Computed values

According to r²SCAN+rVV10 shifted to the HSE06 gap, rhombohedral Na3TaSeS3 (R3m, no. 160) has a real part of the refractive index at 589 nm with the electric field perpendicular to c of 1.77 and a refractive index n in the crystallographic c direction at λ = 589 nm of 1.82. According to r²SCAN+U shifted to the HSE06 gap, monoclinic Na4Ni7(PO4)6 (Cm, no. 8) has a refractive index n_b at 589 nm of 1.69, an index of refraction at 589 nm for light polarized perpendicular to the ab-plane of 1.69 and a refractive index n along [100] at λ = 589 nm of 1.73. According to r²SCAN+U shifted to the HSE06 gap, SrCrSi4O10 (P4/ncc) has a real part of the refractive index at 589 nm with the electric field perpendicular to c of 1.61 and a refractive index n in the crystallographic c direction at λ = 589 nm of 1.62. At the r²SCAN+rVV10 shifted to the HSE06 gap level, triclinic C7H17NO7S (P-1, no. 2) shows a principal refractive index at 589 nm (30° from a) of 1.59, a refractive index at 589 nm for light polarized at 24° to b of 1.60 and a n at 589 nm along the indicatrix axis 8° from the crystallographic c axis of 1.61. At the r²SCAN shifted to the HSE06 gap with spin–orbit coupling level, Cs3BiPa2O9 (P-3m1) shows a real part of the refractive index at 589 nm with the electric field perpendicular to c of 2.40 and a refractive index n in the crystallographic c direction at λ = 589 nm of 2.38. According to r²SCAN+rVV10 shifted to the HSE06 gap, orthorhombic LiAt·H2O (Pmma, no. 51) has a refractive index n along [100] at λ = 589 nm of 1.97, a refractive index n_b at 589 nm of 2.01 and a refractive index n in the crystallographic c direction at λ = 589 nm of 2.05. According to r²SCAN+rVV10 shifted to the HSE06 gap, C13H9BrN4 (Cc) has a principal refractive index at 589 nm (19° from a) of 1.53, a refractive index n_b at 589 nm of 1.95 and a n at 589 nm along the indicatrix axis 22° from the crystallographic c axis of 2.29. At the r²SCAN shifted to the HSE06 gap level, Ca2PtSnO6 (P21/c) shows a principal refractive index at 589 nm (47° from a) of 2.32, a n at 589 nm along the indicatrix axis 12° from the crystallographic c axis of 2.32 and a refractive index n_b at 589 nm of 2.34.